Computed values

According to BEEF-vdW, Hg substituting for In (site 3 of 4) in In4Ga3N7 (Cm) (1 in 12) has a calculated HOMO-LUMO energy gap ΔEHL of 0.000 eV. At the DFT (LDA) level, Zn2GeSiAs4 (I-42m, no. 121) shows a calculated HOMO-LUMO energy gap ΔEHL of 0.000 eV. At the r²SCAN0 level, S on the F site (SF) in RbCl2F (Cm, no. 8) (1 in 9) shows a calculated HOMO-LUMO energy gap ΔEHL of 2.527 eV, a net spin magnetisation per cell of 1 μB and a largest single-site spin moment (m_max) of 0.415 μB. At the DD-r²SCANH level, the neutral As self-interstitial (As_i) in half-Heusler lithium zinc arsenide (F-43m, no. 216) (48-atom cell) shows a calculated HOMO-LUMO energy gap ΔEHL of 0.567 eV, a net spin magnetisation per cell of 1 μB and a largest single-site spin moment (m_max) of 0.192 μB. According to mTASK, ZnFePO5 (P-1) has a calculated HOMO-LUMO energy gap ΔEHL of 2.321 eV. According to DFT-HSE06, Rh on the In site (RhIn) (site 1 of 2) in bixbyite indium(III) oxide (1 in 16) has a calculated HOMO-LUMO energy gap ΔEHL of 1.840 eV. At the HISS level, a neutral Cl vacancy (VCl) in a sheet of CaO4Cl2 (28-atom cell) shows a calculated HOMO-LUMO energy gap ΔEHL of 4.007 eV, a net spin magnetisation per cell of 1 μB and a largest single-site spin moment (m_max) of 0.350 μB. According to HSE12s, a neutral In vacancy (6-fold site) in Ba2In2O5 (Pmm2) (36-atom cell) has a calculated HOMO-LUMO energy gap ΔEHL of 0.858 eV, a net spin magnetisation per cell of 3 μB and a largest single-site spin moment (m_max) of 0.796 μB. At the PBEsol+D3 level, P on the Bi site (PBi) in In2AsBi (P-4m2, no. 115) (1 in 8) shows a calculated HOMO-LUMO energy gap ΔEHL of 0.000 eV. At the AM05 level, S substituting for As (next to 3 Ga and 1 In) in In3Ga4As2Sb5 (P1) (1 in 4) shows a calculated HOMO-LUMO energy gap ΔEHL of 0.000 eV. At the r²SCAN+D3(BJ)-ATM level, Sn substituting for In (site 8 of 8) in In8PAs3Sb4 (Pmm2) (1 in 16) shows a calculated HOMO-LUMO energy gap ΔEHL of 0.000 eV. At the DFT-PBEsol level, Sn on the As site (SnAs) (site 4 of 4) in Ga6InAs7 (Imm2, no. 44) (1 in 14) shows a calculated HOMO-LUMO energy gap ΔEHL of 0.000 eV. According to DFT-r2SCAN, a neutral Sn-on-Au antisite (SnAu) in SnAu4Sr (F-43m, no. 216) (24-atom cell) has a calculated HOMO-LUMO energy gap ΔEHL of 0.000 eV. According to WC, Lu on the Sr site (LuSr) in antiperovskite SnSr3O (16.7% Lu) has a calculated HOMO-LUMO energy gap ΔEHL of 0.000 eV. At the DFT (LDA) level, Ga6AlInSb8 (Pm, no. 6) (close pair) shows a calculated HOMO-LUMO energy gap ΔEHL of 0.000 eV. At the DFT-PBEsol level, a neutral Sn vacancy (site 2 of 3) in Pb3Sn3SSe5 (P3m1) (36-atom cell) shows a calculated HOMO-LUMO energy gap ΔEHL of 0.000 eV. According to vdW-DF-cx, Ga7As5Sb2 (R3m) has a calculated HOMO-LUMO energy gap ΔEHL of 0.000 eV. According to DFT-r2SCAN, Ge on the As site (GeAs) (site 1 of 2) in In6P2As3Sb (Pmm2, no. 25) (1 in 6) has a calculated HOMO-LUMO energy gap ΔEHL of 0.000 eV. At the DFT-r2SCAN level, Sr substituting for La in La2PdO2 (I4/mmm) (1 in 10) shows a calculated HOMO-LUMO energy gap ΔEHL of 0.000 eV. At the DFT-HSE06 level, P on the In site (PIn) in hexagonal GaInO3 (P63/mmc, no. 194) (1 in 8) shows a calculated HOMO-LUMO energy gap ΔEHL of 1.640 eV. At the HSE03 level, P on the Cu site (PCu) in copper metasilicate (CuSiO3) (Pmma, no. 51) (1 in 6) (remark: not the ground state) shows a calculated HOMO-LUMO energy gap ΔEHL of 1.304 eV, a net spin magnetisation per cell of 4 μB and a largest single-site spin moment (m_max) of 0.756 μB. According to DSH, N on the O site (NO) (4-fold site) in NbHf2ScO8 (C2, no. 5) (1 in 16) has a calculated HOMO-LUMO energy gap ΔEHL of 2.873 eV, a net spin magnetisation per cell of 1 μB and a largest single-site spin moment (m_max) of 0.620 μB. At the DD-RSH-CAM level, monoclinic CuBa2Si2O7 shows a calculated HOMO-LUMO energy gap ΔEHL of 7.191 eV and a largest single-site spin moment (m_max) of 0.898 μB. At the DD-r²SCANH level, Co on the B site (CoB) in cubic boron arsenide (F-43m, no. 216) (1 in 27) (remark: doubtful: the run may have ended in a false, metastable or unconverged electronic or spin state) shows a calculated HOMO-LUMO energy gap ΔEHL of 0.000 eV, a net spin magnetisation per cell of 0.250 μB and a largest single-site spin moment (m_max) of 0.480 μB. According to rev-vdW-DF2, Mo2CaO4 (Imma, no. 74) has a calculated HOMO-LUMO energy gap ΔEHL of 0.022 eV. According to DFT (LDA), HgCd6Se7 (R3m, no. 160) has a calculated HOMO-LUMO energy gap ΔEHL of 0.000 eV. At the DFT-r2SCAN level, a neutral Ge vacancy (VGe) in CrCuGeS4 (C2/m, no. 12) (28-atom cell) (remark: doubtful: the moment doesn't fit the electron count, so bands are partly filled on this k-mesh) shows a calculated HOMO-LUMO energy gap ΔEHL of 0.000 eV. At the DFT-HSE06 level, Sn on the In site (SnIn) (site 2 of 2) in GaIn2As3 (R3, no. 146) (1 in 8) shows a calculated HOMO-LUMO energy gap ΔEHL of 0.000 eV. At the DFT (LDA) level, Ga4NPAs2 (Amm2, no. 38) shows a calculated HOMO-LUMO energy gap ΔEHL of 0.000 eV. According to r²SCAN+D3(BJ), C3N (Cmmm, no. 65) has a calculated HOMO-LUMO energy gap ΔEHL of 0.000 eV. At the DFT-r2SCAN level, Te on the Sb site (TeSb) (site 2 of 5) in BeSb2 (C2/c, no. 15) (1 in 32) shows a calculated HOMO-LUMO energy gap ΔEHL of 0.000 eV. According to AM05, ZrSi2C3 (Pmm2, no. 25) has a calculated HOMO-LUMO energy gap ΔEHL of 0.000 eV.